DFT results

We ran r²SCAN+rVV10 on Ni3CdN in Pm-3m and found that its net magnetic moment μ is 0.00 Bohr magnetons per atom.

When MnFeI2F2 in I4122 is calculated with r²SCAN+U, the largest local moment is 4.15 μ_B, the spontaneous magnetization is 0.00 T and the energy by which FM order is favored over the best competing order is -22 meV per magnetic atom.

When HfRhSn in P-62c is calculated with PBE, the formation energy from the elements is -0.71 eV atom⁻¹.

We ran r2SCAN on Ra2BaUO6 in P21/c and found that its mass per unit volume is 7.97 g cm⁻³, its E_compound − E_competing phases is -15 meV/atom and its atomisation energy per atom is 5.97 eV atom⁻¹.

We ran r2SCAN on K2Fe6O11 in P1 and found that its formation energy from the elements is -1.55 eV atom⁻¹.

When CaLuMn4Si4 in P4/mmm is calculated with r2SCAN, the mass per unit volume is 5.43 g cm⁻³, the atomisation energy per atom is 4.33 eV atom⁻¹ and the DOS(EF) is 0.55 per eV per atom.

When Ti5S8 in C2/m is calculated with r2SCAN, the volume per atom is 18.1 Å³/atom.

We ran r2SCAN on Ba3Al2Si4 in P-3m1 and found that its formation energy from the elements is -0.45 eV atom⁻¹.

We ran HSE06 on Cu2MnGaTe4 in I-42m and found that its volume per atom is 28.2 Å³/atom.

When TlLaSe4 in P4/nbm is calculated with r²SCAN+rVV10, the mass per unit volume is 6.44 g cm⁻³, the E_compound − E_competing phases is 28 meV/atom and the atomisation energy per atom is 4.02 eV atom⁻¹.

We ran PBE on LiZrSi in Pnma and found that its net magnetic moment μ is 0.00 Bohr magnetons per atom.

We ran r2SCAN on Rb4CdV5O15Cl in P4 and found that its mass per unit volume is 3.51 g cm⁻³, its E_compound − E_competing phases is -9 meV/atom and its atomisation energy per atom is 5.20 eV atom⁻¹.

We ran r²SCAN+rVV10 on Cs2AgBiI6 in P-3m1 and found that its volume per atom is 42.6 Å³/atom.

When Rh2NbSn in I4/mmm is calculated with PBE, the formation energy from the elements is -0.45 eV atom⁻¹.

When CoOF in Pmn21 is calculated with r²SCANh, the volume per atom is 10.3 Å³/atom.

When KCrTiF6 in P4mm is calculated with r²SCAN+U, the formation energy from the elements is -3.24 eV atom⁻¹.